First-principles data

r2SCAN gives K6Na2OSe in Fm-3m a calculated energy band gap of 0.00 eV. PBE gives SrPt2As2 in P4/nmm a bulk modulus B0 of 100 GPa. the Wannier-Mott model (on r²SCAN's masses and permittivity) gives ordered Rb0.5K0.5MgF3 in Fm-3m an Eb (Wannier-Mott) of 1.279 eV and a Wannier-Mott exciton radius of 2.7 Å. r2SCAN gives Li5Ni3O8 in Cm an average volume per atom of 7.9 Å³/atom. r2SCAN gives GdNi2B2 in C2/c (remark: the magnetic order is undecided) a largest atom-resolved magnetic moment of 7.01 μB, a magnetization of 1.38 T, an absolute spin polarisation at the Fermi level of 2 % and a min(E_non-FM) − EFM of 2 meV per magnetic atom. r2SCAN gives Th2Os in I4/mcm a bulk modulus B0 of 84 GPa. PBE gives La4Y3Pd3 in P63mc an average volume per atom of 29.5 Å³/atom. r2SCAN gives ZnIn9 in C2/m (nonmagnetic calculation) a crystallographic density Dx of 7.24 g/cc, a cohesive energy of the solid of 2.27 eV per atom and an electronic DOS g(EF) of 0.449 per eV per atom. a learned potential, on a structure that the potential relaxed and DFT didn't gives IO3 in R3 a MLIP-relaxed volume (no DFT relaxation) of 14.32 Å³/atom, a ΔEf with both energy and relaxation from an ML potential instead of DFT of 0.040 eV per atom and a ML-potential decomposition energy (negative if stable, structure relaxed by the potential and not by DFT) of 268 meV per atom. r2SCAN predicts that Nb2C2H in P63/mmc has a bulk modulus B0 of 291 GPa. PBEsol predicts that Li2CuO2 in Immm has a frontier d-band width of 1.13 eV, a magnitude of the largest tight-binding hopping matrix element of the frontier d bands of 0.081 eV, an effective lattice dimensionality set by the strong intersite hopping amplitudes of 3 and a variation in orbital energy among the frontier d orbitals of 0.00 eV. an optimally tuned hybrid (PBE-based, with a spin-orbit correction) predicts that ordered Cd0.75Zn0.25S in P-4m2 has an offset of the lowest direct gap above the band gap, calculated with the optimally tuned hybrid of 0.00 eV. PBE predicts that Li5Cu3O6(O2)2 in C2/m has a crystallographic density Dx of 3.65 g/cc, an E_compound − E_competing phases of 28 meV per atom, a cohesive energy of the solid of 3.80 eV per atom and an electronic DOS g(EF) of 0.20 per eV per atom. r²SCAN+rVV10 predicts that ordered K0.5Na0.5VN2 in Pmma has an average volume per atom of 13.5 Å³/atom. r2SCAN predicts that BeTe in Pnma has a crystallographic density Dx of 4.31 g/cc, an E_compound − E_competing phases of 153 meV per atom and a cohesive energy of the solid of 3.35 eV per atom. In experiments on BeTe (F-43m), the cohesive energy is 661 kJ/mol (heats of formation). In experiments on BeTe (zincblende, F-43m), the density is 5.09 g/cm³ (calculated density). PBE gives Mn2ZnGa in P4/mmm a formation energy of -0.04 eV per atom. r2SCAN gives Li3Rh in Fm-3m a net magnetic moment μ of 0.00 Bohr magnetons per atom. r2SCAN predicts that Zr2Pt2BeSi in Pmc21 has a crystallographic density Dx of 10.72 g/cc, an E_compound − E_competing phases of 4 meV per atom, a cohesive energy of the solid of 6.27 eV per atom and an electronic DOS g(EF) of 0.55 per eV per atom. r2SCAN predicts that CeAsTe in Pnma has an average volume per atom of 28.0 Å³/atom. r²SCAN+U gives RbW2I2Br5 in Fdd2 an average volume per atom of 34.7 Å³/atom. PBE predicts that NdIrAl4Si2 in P4/mmm has a formation energy of -0.60 eV per atom. r2SCAN gives Hg2TaAsO6 in P312 a crystallographic density Dx of 7.29 g/cc, an E_compound − E_competing phases of 79 meV per atom and a cohesive energy of the solid of 4.48 eV per atom. r²SCAN+rVV10 gives KLiHgCl4 in Ama2 a calculated energy band gap of 3.37 eV. PBE gives PrFe4Si2 in Cmmm an average volume per atom of 14.7 Å³/atom. PBE gives Ca2ScAlO5 in Ima2 a formation energy of -3.12 eV per atom. TASK gives ordered NaBr0.5Cl1.5 in C2/m a calculated difference between the minimum direct gap and the fundamental gap with the TASK functional of 0.06 eV. diffusion Monte Carlo on cohesion (with LDA's fixed nodes) gives (ClO2F)4(Cl2) in P-1 a DMC cohesive energy of 1.86 eV per atom. r2SCAN predicts that Fe3ScO6 in Pna21 has a net magnetic moment μ of 0.00 Bohr magnetons per atom. r²SCAN+U gives K3Mn2Cl7 in I4/mmm a net magnetic moment μ of 0.00 Bohr magnetons per atom. r2SCAN predicts that Lu2Pt2Sn in P42/mnm (nonmagnetic calculation) has a formation energy of -1.19 eV per atom. r2SCAN predicts that SrNi4Ge3 in P4/mmm has an average volume per atom of 15.8 Å³/atom. r²SCAN+U fit to orders, mean field gives NiMnF4 in P2/c (transition: Curie) a MFA Curie temperature from a fit to different magnetic orderings of 103 K.